Formula; System; Theory; Remark; log10 uptake-rate ratio, Ru(0001) over SiOCH, at 250 °C (lower bound); log10 uptake-rate ratio, Ru(0001) over SiOCH, at 350 °C (lower bound); log10(uptake rate on Ru(0001) / uptake rate on SiOCH) at 250 °C, upper limit; log10(uptake rate on Ru(0001) / uptake rate on SiOCH) at 350 °C, upper limit
bare Ru(0001) surface versus a methylated amorphous SiO₂ surface used to model SiOCH, with 2.8 Si-CH₃ and 1.4 OH per nm²; "initial uptake of tricarbonyl(2,3-dimethylbutadiene)ruthenium after the inhibitor 3-hexyne (100 Pa; a layer with a one-molecule gap in each cell wherever it stays), precursor at 10 Pa"; transition-state theory on optB88-vdW//r²SCAN+rVV10 (no better than guessing on published processes); "r2SCAN+rVV10 missed its lab check on sticking probabilities; first steps on ideal surfaces, not a film's selectivity; one patch of a glass that a learned potential made; the limits are for a further step that takes 1 s or no time; the slab may have a lower form; this approach missed its lab check on selectivity; uptake on Ru(0001) is rough; uptake on SiOCH may be too low"; -5.5; -4.6; -3.6; -2.1